First-principles data

[rev-vdW-DF2] Ti(CH2)(CH3)Cp2 adsorbed on Si/Ti-terminated Ti5Si3(0001) (remark: this method missed its lab check; a bond is so stretched that an adsorbate may be little more than its pieces; the program warned about an electronic state; an adsorbate's ring lies on the surface, and has nearly left its metal): formation energy w.r.t. Ti(s) + CH4(g) + H2(g) = 9.00 eV
[RPBE//rev-vdW-DF2] cyclo-C(O)CCHCHCHCCHCH_ads at the Rh(100) surface (remark: the same calculation in rev-vdW-DF2 missed its lab check): E_f [H2O(g)/CH4(g)/H2(g) reference] = 11.46 eV
[optB88-vdW//rev-vdW-DF2] Ni(CH3NC(CH3)NCH2)(Me-amd) adsorbed on Al-terminated Ni2Al3(10-11), Me-amd: N,N'-dimethylacetamidinate (remark: the same calculation in rev-vdW-DF2 missed its lab check): formation energy taking Ni(s), CH4(g), NH3(g) and H2(g) as the reference states = 4.33 eV
[HSE06 hybrid DFT] In_i point defect near the interface of a-HfO2 on a-In3GaZn2O8, 1.0 Å into the amorphous HfO2 from interface 1, bonded to 4 O at charge +3, bonded to 1 In + 3 O at charge +1, Fermi level at the VBM of amorphous In3GaZn2O8, against tetragonal In (remark: one site in one model; includes a wider rearrangement of the stack; a hybrid's energy for a metal is a doubtful reference; not checked against measurements): defect formation energy in charge state +1 = -1.95 eV
[r²SCAN+rVV10//rev-vdW-DF2] SiH3/Si-terminated TaSi2(10-12) with an I precoverage of 6.5 nm⁻², 1.53 nm² surface supercell (remark: the same calculation in rev-vdW-DF2 missed its lab check on clean surfaces; the surface itself rearranges; the layer rearranges into a higher form than its reference, and a lower one may exist; an adsorbed state may be short-lived; the search may have missed a lower arrangement of the layer): E_f (vs. SiH4(g), H2(g)) = 0.55 eV, adsorption energy penalty vs. the clean surface (positive = weaker binding) = 1.53 eV
[HSE06+D3(BJ)] interstitial H near the interface of amorphous Al2O3 on SnO(001), 0.0 Å into the SnO from interface 1, bonded to 1 O at charge +1, bonded to 1 Sn at charge -1, Fermi level at the VBM of SnO, against H2 molecules (remark: one site in one model; its depth differs with its charge; not checked against measurements): defect formation energy in charge state +1 = -1.35 eV
[r2SCAN meta-GGA] oxygen vacancy (V_O) in the vicinity of the GeO2/Ge(110) interface, d = 4.4 Å into a-GeO2 from interface 1, 2 Ge nearest neighbors, E_F − E_V(Ge) = 0, O2-molecule chemical potential (remark: one site in one model; not checked against measurements): defect formation energy in charge state +2 = 4.44 eV, defect formation energy in charge state +1 = 4.31 eV, defect formation energy in charge state 0 = 3.01 eV
[HISS] an O vacancy near the interface of ZrO2/SiO2 on Si(001), 2.3 Å into the amorphous SiO2 from interface 3, the second interface of SiO2 with ZrO2, at a site bonded to 2 Si, Fermi level at the VBM of Si, against O2 molecules (remark: one site in one model; includes a wider rearrangement of the stack; not converged with the cell's size; not checked against measurements): defect formation energy in charge state +2 = 5.59 eV
[HISS] a-Ga-Zn-O (Ga:Zn = 2:1) containing an O_i defect, at a site where it rests at charge 0 as a peroxide ion, with O bonded to Ga at 1.89 Å, Ga at 2.00 Å, Zn at 2.45 Å, and O bonded to Zn at 1.97 Å, Ga at 2.07 Å, Fermi level at the conduction band minimum, against ½O2 (remark: a learned potential made the glass; not checked against measurements, and a related check on crystals missed; a single hole may be bound too weakly; one site in one model): formation energy in charge state -1 = -0.30 eV
[HISS] near-interface N_O in an a-HfO2/a-InGaZn4O7 stack, 4.0 Å into the amorphous InGaZn4O7 from interface 2, at a site bonded to 1 Ga + 2 Zn, Fermi level at the VBM of amorphous InGaZn4O7, against N2 molecules and O2 molecules (remark: one site in one model; includes a wider rearrangement of the stack; not converged with the cell's size; not checked against measurements): defect formation energy in charge state +4 = -4.31 eV
[rev-vdW-DF2] CH2CN on η2-CuAl(001), Al/Cu termination, axes chosen so that b < c < a (remark: this method missed its lab check): E_f [CH4(g)/NH3(g)/H2(g) reference] = 2.09 eV
[rev-vdW-DF2] atomic Si on Pt(111) (remark: this method missed its lab check): E_f (vs. SiH4(g), H2(g)) = -1.85 eV
[rev-vdW-DF2] CH2CH2I on Ir(111) with 7.8 preadsorbed CO per nm², 1.03 nm² surface supercell (remark: this method missed its lab check on clean surfaces; the layer rearranges into a higher form than its reference, and a lower one may exist): E_f [CH4(g)/HI(g)/H2(g) reference] = 1.42 eV, adsorption energy penalty vs. the clean surface (positive = weaker binding) = 1.01 eV
[HISS] Ga vacancy near the pseudomorphic Al0.5Ga0.5N/GaN(0001) interface, 3.5 Å into the Al0.5Ga0.5N from interface 2, the N face, (000-1), of GaN against Al0.5Ga0.5N, at a site bonded to 4 N, Fermi level at the VBM of GaN, against α-Ga (remark: one site in one model; the defect moves or rebonds away from this site; a hybrid's energy for a metal is a doubtful reference; not checked against measurements): defect formation energy in charge state +4 = 5.45 eV, defect formation energy in charge state +3 = 5.75 eV, defect formation energy in charge state +2 = 6.93 eV
[rev-vdW-DF2] CH3CHCH2N(CH3)CH3 adsorbed on Ni/Si-terminated NiSi(010) (axes b < a < c) (remark: this method missed its lab check): E_f [CH4(g)/NH3(g)/H2(g) reference] = 2.37 eV
[optB88-vdW//rev-vdW-DF2] H(ads) on Ru(0001) with an existing C2H5 coverage of 4.9 nm⁻², 1.02 nm² surface supercell (remark: the same calculation in rev-vdW-DF2 missed its lab check on clean surfaces; the layer has a lower arrangement that the search missed; the search may have missed a lower arrangement of the layer): formation energy referenced to gas-phase H2 = -0.46 eV, adsorption energy penalty vs. the clean surface (positive = weaker binding) = 0.09 eV
[HISS] O_i point defect near the interface of a-La2O3 on a-SiO2, 2.0 Å into the amorphous SiO2 from interface 1, bonded to 1 La + 1 O + 1 Si at charge 0, bonded to 2 Si at charge -2, Fermi level at the VBM of amorphous La2O3, against O2 molecules (remark: one site in one model; the defect moves or rebonds away from this site; its depth differs with its charge; not checked against measurements): defect formation energy in charge state -1 = 3.69 eV
[RPBE//rev-vdW-DF2] CH3-precovered (7.8 nm⁻²), Si-terminated NbSi2(10-12) with adsorbed SiHI2, 1.53 nm² surface supercell (remark: the same calculation in rev-vdW-DF2 missed its lab check on clean surfaces; the surface itself rearranges; the layer rearranges into a higher form than its reference, and a lower one may exist; an adsorbate has partly split; may include a further rebuilding of the surface): E_f [HI(g)/SiH4(g)/H2(g) reference] = 0.10 eV
[r2SCAN meta-GGA] incorporated water (one molecule, as H2O or two hydroxyls) in amorphous In-Ga-Zn-O with [In]:[Ga]:[Zn] = 1:1:2, at a site beside a void where it rests at charge 0 as two hydroxyls, with O bonded to Zn at 2.06 Å, Zn at 2.08 Å, In at 2.18 Å, and O bonded to Ga at 1.90 Å, Zn at 2.07 Å, Fermi level at the conduction band minimum, against water vapour (remark: a learned potential made the glass; not checked against measurements, and a related check on crystals missed; without dispersion; one site in one model): formation energy in charge state 0 = -1.75 eV
[optB88-vdW//rev-vdW-DF2] HCOO adsorbed on Mo(110) precovered with 1.1 PhMe per nm², 1.75 nm² surface supercell (remark: the same calculation in rev-vdW-DF2 missed its lab check on clean surfaces): E_f [H2O(g)/CH4(g)/H2(g) reference] = -0.31 eV
[RPBE//rev-vdW-DF2] Al(N(CH3)2)3Cl adsorbed on Al/Cu-terminated θ-CuAl2(101) (remark: the same calculation in rev-vdW-DF2 missed its lab check; the surface itself rearranges): formation energy with Al(s), CH4(g), NH3(g), HCl(g) and H2(g) as reference species = 4.87 eV
[HSE06 hybrid DFT] Si vacancy near the SiO2/relaxed Si0.25Ge0.75(001) interface, in Si0.25Ge0.75, 2.4 Å off interface 1, site with 2 Ge and 2 Si bonds, E_F − E_VBM(Si0.25Ge0.75) = 0, Si as reservoir (remark: one site in one model; the defect moves or rebonds away from this site; its rebonding leaves an atom further out short of a bond; not converged with the cell's size; not checked against measurements): defect formation energy in charge state -3 = 4.62 eV, defect formation energy in charge state -4 = 5.52 eV
[HSE06 hybrid DFT] interstitial O near the interface of amorphous HfO2 on amorphous InGa3Zn2O8, 0.1 Å into the amorphous HfO2 from interface 2, bonded to 1 Hf + 2 O at charge +2, bonded to 2 Hf + 1 In at charge -2, Fermi level at the VBM of amorphous InGa3Zn2O8, against O2 molecules (remark: one site in one model; not converged with the cell's size; not checked against measurements): defect formation energy in charge state -2 = 4.34 eV
[optB86b-vdW on r²SCAN geometries] cubic AlRh (space group Pm-3m), neutral V_Rh (remark: not checked against measurements): formation energy referenced to bulk Rh = 1.85 eV